| compound | system | theory | remark | lower-bound estimate of the decadic logarithm of the uptake-rate ratio of TiN(100) to SiO2 at 150 °C | lower-bound estimate of the decadic logarithm of the uptake-rate ratio of TiN(100) to SiO2 at 250 °C | lower-bound estimate of the decadic logarithm of the uptake-rate ratio of TiN(100) to SiO2 at 350 °C | upper bound on log10(r_TiN(100)/r_SiO2) at 150 °C | upper bound on log10(r_TiN(100)/r_SiO2) at 250 °C | upper bound on log10(r_TiN(100)/r_SiO2) at 350 °C |
|---|---|---|---|---|---|---|---|---|---|
| adsorbate-free TiN(100) paired with non-crystalline SiO2 bearing 4.1 OH per square nanometre | initial uptake of bis(cyclopentadienyl)ruthenium after the inhibitor 3-hexyne (100 Pa; a layer with a one-molecule gap in each cell wherever it stays), gas-phase precursor at a pressure of 10 Pa | transition-state theory on rev-vdW-DF2//r2SCAN+rVV10 (no better than guessing on published processes) | this method missed its lab check on sticking probabilities; first steps on ideal surfaces, not a film's selectivity; one patch of a glass that a learned potential made; the limits are for a further step that takes 1 s or no time; the slab has a lower form; this approach missed its lab check on selectivity; uptake on TiN(100) is rough | 5.2 | 3.4 | 1.0 | 10.3 | 7.5 | 3.4 |